{"compound": "tetragonal Nb2CN", "space_group": "I41/amd", "method": "r²SCAN", "bulk modulus [GPa]": 305}
{"compound": "hexagonal KDy2CuO4", "space_group": "P63/mmc", "method": "r2SCAN+U", "bulk modulus [GPa]": 103}
{"compound": "trigonal ordered Ge0.5Si0.5As", "space_group": "P3m1", "method": "r2SCAN+rVV10", "bulk modulus [GPa]": 36}
{"compound": "tetragonal Na4Au2O", "space_group": "I4/mmm", "method": "r²SCAN", "bulk modulus [GPa]": 50}
{"compound": "zinc blende BeO", "observed": "BeO (P63mc): bulk modulus 220 GPa (room temperature or extrapolated to static limit)", "method": "r2SCAN+rVV10", "bulk modulus [GPa]": 228}
{"compound": "rhombohedral NiCoO3", "space_group": "R-3", "method": "r2SCAN+U", "bulk modulus [GPa]": 225}
{"compound": "triclinic GePO3N", "space_group": "P1", "method": "r²SCAN", "bulk modulus [GPa]": 40}
{"compound": "antiperovskite Nd3InN", "space_group": "Pm-3m", "method": "r²SCAN", "bulk modulus [GPa]": 81}